Calculations on thermal ALD of Mo on Mo(321) from MoCl4, then Si2H6 (doses: 10 Pa for 2 s then 100 Pa for 10 s, with 5 s purges) with a mean-field microkinetic model on r2SCAN+rVV10//rev-vdW-DF2 (worse than guessing on published processes) (remark: this model missed its lab check; every site acts as a step edge in the model; some by-products' volatility is assumed; self-limited growth, with solid Mo3Si favoured) yield a net growth per cycle (GPC) of Mo at 300 °C of 7.3 atoms/nm² and a net growth per cycle (GPC) of Mo at 400 °C of 7.3 atoms/nm².